DFT results

[PBEsol] CdHg3Sn4Se4 (P3m1): energy of mixing from HgSnSe and CdSnSe in the P3m1 structure = 1.263 meV/atom